Simulation summary

Compound	Space group	Theory	Remark	Result	expt.
KAlP2S7	C2	r2SCAN meta-GGA	-	me* (9° from [101]) 0.54 mₑ; electron effective mass along the b axis 4.0 mₑ; effective mass mn* for electrons 24° away from the c axis 4.7 mₑ	-
hexagonal LaCl3	P63/m	r2SCAN+rVV10	-	ΔE(VB1–VB2) 0.00 eV	-
Rh2PdSn	I4/mmm	r2SCAN meta-GGA	-	color coordinate L* 83; CIE a* 0.00; CIELAB b* 8; CIE 1976 a,b chroma 8	-
MgPd3Sb	P2/m	r2SCAN meta-GGA	-	average atomic basin volume of magnesium from Bader analysis 5.7 Å³; average atomic basin volume of palladium from Bader analysis 20.6 Å³; average atomic basin volume of antimony from Bader analysis 23.4 Å³	-
ScTi3Fe8	R3m	r2SCAN meta-GGA	-	Sc magnetic moment -0.55 μB	-
Ca3AuAl3Sn2	P-62m	r2SCAN meta-GGA	-	average atomic basin volume of calcium from Bader analysis 14.1 Å³; average atomic basin volume of gold from Bader analysis 36.9 Å³; average atomic basin volume of aluminum from Bader analysis 16.4 Å³; average atomic basin volume of tin from Bader analysis 39.4 Å³	-
Nb8O3(PO4)(P2O7)7	P1	r2SCAN meta-GGA	-	atomic volume 13.6 Å³/atom	-
FeV2O6	C2/m	r2SCAN+U	-	C46 -2.8 GPa	-
Sr4CoTaO8	Cmmm	r2SCAN+U	-	formation energy -2.95 eV/atom	-
Tl6CdF8	R-3	r2SCAN shifted to the HSE06 gap	-	refractive index extrapolated to infinite wavelength 1.95; optical permittivity ε_opt 3.82; refractive index at 589 nm 2.03; Δn(λ → ∞) 0.079; 589 nm birefringence 0.106; Abbe coefficient 17	-
Tb6Br7	C2/m	r2SCAN+rVV10	-	average atomic basin volume of terbium from Bader analysis 24.6 Å³; average atomic basin volume of bromine from Bader analysis 33.6 Å³	-
Cu3Au2Ge	Cmmm	r2SCAN meta-GGA	-	450 nm reflectance 60 %; 550 nm reflectance 65 %; 633 nm reflectance 70 %; 650 nm reflectance 71 %	-
IrAu2Zn3	Cmmm	r2SCAN meta-GGA	-	unscreened Drude ħω_p 6.04 eV; lowest of the three principal unscreened plasma energies 5.51 eV; lowest-energy plasmon 12.97 eV; −ε′/ε″ (633 nm) 0.65; percentage of solar radiation absorbed by an opaque slab 32 %; visible light transmittance of a 10 nm film 31 %	-
cubic PbVO3	Pm-3m	r2SCAN+U	-	calculated fundamental gap including spin–orbit effects 0.00 eV	-
W3Te4S2	P3m1	r2SCAN+rVV10	-	crystal density 8.82 g cm⁻³	-
CePtZn	Pnma	r2SCAN meta-GGA	-	N(EF) with SOC 1.48 per eV per atom	-
C18H20CuN2O4	P-1	r2SCAN+rVV10	-	abs(CQ) for Cu 19.4 MHz; highest ν_NQR(Cu) 11.2 MHz	-
Zr4C2As	Cmcm	r2SCAN meta-GGA	-	centre of gravity of the occupied As 4p states with respect to the Fermi energy -3.98 eV	-
Cu2HgSiTe2Se2	Fmm2	r2SCAN+rVV10	-	electric field gradient (EFG) Vzz at tellurium nuclei -36.1 ×10²¹ V/m²; asymmetry parameter of the electric field gradient at Te 0.88; electric field gradient (EFG) Vzz at selenium nuclei 22.8 ×10²¹ V/m²; asymmetry parameter of the electric field gradient at Se 0.14	-
Al2O3	Pna21	r2SCAN meta-GGA	-	G-modulus 117 GPa; modulus of elasticity in tension 298 GPa; Poisson's ratio σ 0.28; crystal density 3.77 g cm⁻³; bulk modulus of elasticity 222 GPa; universal anisotropy index A^U 0.13	density 3.72 g/cm³ (κ); Al2O3 (corundum, R-3c): Poisson's ratio 0.24; Al2O3 (phase not stated): bulk modulus 250 GPa (298 K, adiabatic); Al2O3 (sapphire, R-3c): Young's modulus 370 GPa (single crystal); Al2O3 (α, R-3c): shear modulus 150 GPa (long fibre, about 10 um diameter)
TbNiSi2	Cmcm	r2SCAN meta-GGA	metallic, and in good metals electrons carry most of the heat	electronic thermal conductivity from the Wiedemann–Franz law at room temperature 39 W/(m K); ratio of bulk to shear moduli (K/G) 1.79; longitudinal wave speed cL 5.73 km/s; vt 3.24 km/s; average acoustic velocity 3.61 km/s; Debye temperature (ΘD) 424 K; glass limit of κ_lat 1.1 W/(m K)	-
Sr8AuZn2	P-1	r2SCAN meta-GGA	-	atomic volume 45.0 Å³/atom	-
Zr6C5	P3112	r2SCAN meta-GGA	-	plasma frequency ωp 2.91 eV; square root of the mean-square Fermi velocity 4.38 ×10⁵ m/s; ρ0λ product 26.0 ×10⁻¹⁶ Ω m²; smallest intraband plasma frequency 2.21 eV; maximum plasma frequency 3.20 eV; ρλ product along the best axis 21.8 ×10⁻¹⁶ Ω m²	-
Ba2Rh2SnSi	P4mm	r2SCAN+rVV10	-	C11 88.9 GPa; C12 32.3 GPa; C13 15.7 GPa; C33 26.8 GPa; C44 10.3 GPa; C66 50.4 GPa	-
AuCrS4	P2/m	r2SCAN meta-GGA	-	hole effective mass at 4 degrees from the crystallographic a direction 0.41 mₑ; hole effective mass along [010] 0.64 mₑ; m* of holes at 4° from the normal to (001) 0.95 mₑ	-
CaMnRh	P4/nmm	r2SCAN meta-GGA	-	Mn 3d electron count per atom (filled states) 5.5; centre of gravity of the occupied Mn 3d states with respect to the Fermi energy -2.98 eV; Rh 4d electron count per atom (filled states) 8.8; centre of gravity of the occupied Rh 4d states with respect to the Fermi energy -2.17 eV	-
C19H15NO3S	P-1	r2SCAN+rVV10	-	energy above the hull (EAH) 182 meV atom⁻¹; cohesion energy 5.24 eV/atom; crystal density 1.53 g cm⁻³	-
Cs2TlVOF5	I4mm	r2SCAN+U shifted to the HSE06 gap	-	direct optical absorption onset E_onset at 1 μm⁻¹ 5.62 eV; calculated onset energy in excess of the band gap Eg 1.43 eV; direct optical absorption onset E_onset at 10 μm⁻¹ 6.62 eV; linear absorption coefficient (direct transitions, 589 nm) 0.00 per μm; ideal solar cell efficiency η (thickness L = 0.5 μm, direct absorption) 0.0 %	-
ZrNb2Te6	C2/m	r2SCAN+rVV10	-	N(EF) with SOC 0.29 per eV per atom	-
ScHf3N2	P-3m1	r2SCAN meta-GGA	-	color coordinate L* 71; CIE a* -1; CIELAB b* 5; CIE 1976 a,b chroma 5	-
RbAgCeBr5	C2/c	r2SCAN+U	-	energy above the hull (EAH) 45 meV atom⁻¹; crystal density 3.95 g cm⁻³	-
Y2Co2Si	C2/c	r2SCAN meta-GGA	-	maximum spin moment within an atomic sphere 0.99 μB; splitting between spin-up and spin-down bands averaged over the top 1 eV of filled states 0.103 eV; avg. spin splitting (CBM to CBM + 1 eV) 0.089 eV; maximal spin polarization P of the charge current 26 %; ΔE (lowest non-altermagnetic order minus lowest altermagnetic order) 4.2 meV per magnetic atom	-